{"compound": "Hf5C2N3", "space_group": "C2/m", "system": "selenium-on-nitrogen substitution (SeN) (site 2 of 2), 1 in every 9 substituted", "method": "rSCAN", "density of states within about 0.4 eV of the Fermi level [states/eV per atom]": 0.230}
{"compound": "ThRhAl", "space_group": "P31m", "system": "neutral boron interstitial (B_i), periodic cell with 27 atoms", "method": "PBEsol", "density of states within about 0.4 eV of the Fermi level [states/eV per atom]": 0.623}
{"compound": "Zr2RuC", "space_group": "P63/mmc", "system": "neutral ruthenium self-interstitial (Ru_i), periodic cell with 32 atoms", "method": "WC", "density of states within about 0.4 eV of the Fermi level [states/eV per atom]": 0.651}
{"compound": "MnCoTe", "space_group": "F-43m", "method": "PBEsol", "density of states within about 0.4 eV of the Fermi level [states/eV per atom]": 0.422, "spin polarisation near the Fermi level [%]": 95.28, "largest spin moment on one atom [μB]": 3.433}
{"compound": "W2MoCrN4", "space_group": "P-3m1", "method": "PBEsol", "remark": "doubtful", "density of states within about 0.4 eV of the Fermi level [states/eV per atom]": 0.484}
{"compound": "α-Fe", "system": "substitutional copper (CuFe), 1 in every 32 substituted", "method": "PBE", "density of states within about 0.4 eV of the Fermi level [states/eV per atom]": 0.940, "spin polarisation near the Fermi level [%]": 12.16, "net spin moment of the cell [μB]": 71.21, "largest spin moment on one atom [μB]": 2.366}
{"compound": "CaCu5", "space_group": "P6/mmm", "method": "revPBE", "density of states within about 0.4 eV of the Fermi level [states/eV per atom]": 0.394}
{"compound": "D023 ZrAl3", "system": "mercury-on-aluminum substitution (HgAl) (site 3 of 3), 16.7% Hg doping", "method": "LAK", "density of states within about 0.4 eV of the Fermi level [states/eV per atom]": 0.294}
{"compound": "Ti2SnS3Se3", "system": "2D form", "method": "rev-vdW-DF2", "density of states within about 0.4 eV of the Fermi level [states/eV per atom]": 0.311}
{"compound": "MnFe3Ni4", "space_group": "I4/mmm", "system": "chromium-on-iron substitution (CrFe) (next to 4 Fe and 8 Ni), 16.7% Cr doping", "method": "PBE", "remark": "doubtful", "density of states within about 0.4 eV of the Fermi level [states/eV per atom]": 0.968, "spin polarisation near the Fermi level [%]": -18.14, "net spin moment of the cell [μB]": 19.15, "largest spin moment on one atom [μB]": 2.852}
{"compound": "TiRhCoAl", "space_group": "P4mm", "method": "PBEsol", "density of states within about 0.4 eV of the Fermi level [states/eV per atom]": 0.691}
{"compound": "TaNb3N4", "space_group": "Cm", "method": "LDA", "density of states within about 0.4 eV of the Fermi level [states/eV per atom]": 0.151}